Computed values

cubic ordered Ga0.75Al0.25P (P-43m), Ru dopant on a Ga site (Ru_Ga), atomically ordered alloy / HSE06 (remark: less sure for a partly filled d or f shell; a charge may not be stable) / (-/2-) CTL above the VBM 2.01 eV / (-/2-) CTL below the CBM 0.28 eV
bare non-crystalline Al2O3, C atom (in C3H9Si; bonded to 3 H and Si; one of 3 alike) of reacted SiMe3Cl (split into C3H9Si (on O) and Cl (on Al)), surface coverage 0.90 nm⁻² / HSE06 ΔSCF on r2SCAN+rVV10 geometries (remark: not checked against measurements; one small patch, and a learned potential made the glass; other products may be lower) / C 1s BE shift referenced to C attached to 3 H and one Si in chlorotrimethylsilane vapor -0.50 eV
an extra Ir atom in amorphous Hf2Si2O5N2, mean over cells' lowest sites / r²SCAN (remark: not checked against measurements; a learned potential made the glass) / (3+/+) CTL above the VBM 0.73 eV / (+/0) CTL above the VBM 1.57 eV / (0/-) CTL above the VBM 1.89 eV
amorphous indium gallium oxide with an atomic In:Ga ratio of 1:2, O atom (bonded to 3 In and 1 Ga; to 2 In and 1 Ga without the defect; 3.14 Å from the defect) at interstitial H (charge -1; as a hydroxyl; nearest metals Ga at 2.5 Å, Ga at 2.5 Å, Ga at 2.5 Å, Ga at 2.6 Å and In at 2.8 Å) / r²SCAN (remark: not checked against measurements; a learned potential made the glass; metals trap two of the electrons, and in HSE06 such forms are almost never as stable as charge +1; includes a lasting rearrangement of the glass; without the cell's charged background, about 0.2 eV higher per unit of positive charge; with the core hole its sign may differ) / O 1s XPS binding energy shift (initial-state approximation) referenced to the mean of all O sites in the defect-free film -0.28 eV / O 1s binding energy shift in the initial-state approximation, relative to the same atom without the defect -0.23 eV
a single W adatom on bare rutile TiO2(110), unreacted with the surface / rev-vdW-DF2 (remark: the same calculation in r2SCAN+rVV10 missed its lab check; rests on an intact structure that is metastable against reacting with the surface; depends on the slab's thickness) / adatom adsorption energy vs. free atom, sign chosen so that positive means bound 4.50 eV
α-gallium nitride, B–As defect pair (B_Ga–As_N), spin state with total moment 0 μB for defect charge +2 and 1 μB for defect charge +1 / DD-r2SCAN (remark: such values missed their lab check) / Franck–Condon relaxation energy in charge state +2 after a vertical transition from charge state +1 0.70 eV / Franck–Condon relaxation energy in charge state +1 after a vertical transition from charge state +2 2.07 eV
an O vacancy with added 2 H near the interface of amorphous Al2O3 on β-Ga2O3(-201), 3.3 Å into the β-Ga2O3 from interface 1 / HISS (remark: one site in one model; one charge is only metastable; the passivant doesn't stay bonded at the defect; includes a wider rearrangement of the stack; its depth differs with its charge; the same calculation in HSE06 missed its lab check) / (+3/+2) charge-state transition level above the valence-band edge of β-Ga2O3 -0.08 eV
6-layer stack of BN in Ab Bc Ab Bc Ca Bc stacking, stacking sequence read from the bottom up, capital letters denote anions / HSE06 on r2SCAN+rVV10 geometries (remark: not checked against measurements) / ΔV (electrostatic potential averaged over atomic sites, layer 2 − layer 1, counted from the bottom) 130.8 mV / ΔV (electrostatic potential averaged over atomic sites, layer 3 − layer 2, counted from the bottom) -109.8 mV / ΔV (electrostatic potential averaged over atomic sites, layer 4 − layer 3, counted from the bottom) 115.9 mV / ΔV (electrostatic potential averaged over atomic sites, layer 5 − layer 4, counted from the bottom) 112.9 mV / ΔV (electrostatic potential averaged over atomic sites, layer 6 − layer 5, counted from the bottom) -130.3 mV
aqueous YCl2(H2O)-OY(OH)2(H2O) + HF reaction (Y–O cleavage, Y2O3 cluster model), explicit solvation by 3 extra H2O, etchant conc. 1 M, alternate mechanism to the lowest found, via initial addition of the new ligand to the metal / LC-ωPBE-D3(BJ)/SMD//B3LYP-D4 (remark: this method missed its lab check; the metal has fewer neighbors than in many solids, so may react far more easily than its film; the metal may hold too few waters; ωB97M-V's barriers on metals are below measured ones; forms with a further bridge, which can be much lower, were left out) / Gibbs free energy barrier at 25 °C (largest rise from the reactants or any preceding minimum) 57.0 kJ/mol
ordered Hf0.5Zr0.5O2 (Pc), H–Ta defect pair (H_i–Ta_Hf), spin state with total moment 1 μB for defect charge +1 and 0 μB for defect charge 0, metastable form of the defect at charge +1 / HISS (remark: one charge is never the lowest (negative U); a lower electronic state was found; one vibration describes it poorly; the host also self-traps holes; such barriers missed their lab check, and real ones can be far lower) / classical hole-capture energy barrier from the crossing of the configuration-coordinate curves, initial charge 0 0.32 eV / hole capture barrier from Marcus theory (initial charge state 0) 0.05 eV
tetragonal copper dialuminide (I4/mcm), C16-type, sheared along [1-11] on the (110) plane, remaining stresses relaxed to zero / r²SCAN / energy increase ΔE relative to the unsheared crystal at 1.4% shear strain 0.5 meV/atom / energy increase ΔE relative to the unsheared crystal at 3.5% shear strain 2.8 meV/atom / energy increase ΔE relative to the unsheared crystal at 7% shear strain 10.6 meV/atom / energy increase ΔE relative to the unsheared crystal at 10.5% shear strain 22.1 meV/atom / energy increase ΔE relative to the unsheared crystal at 14% shear strain 37.6 meV/atom / energy increase ΔE relative to the unsheared crystal at 17.5% shear strain 57.3 meV/atom
rutile GeO2 (P42/mnm) with F/(F+O) = 1.04% (7.5×10²⁰ cm⁻³), neutral dopants on a regular lattice, r2SCAN cell of the dopant-free crystal, SOC off / LAK on r2SCAN geometries (remark: not checked against measurements) / Fermi energy EF above the conduction-band minimum (CBM) 0.864 eV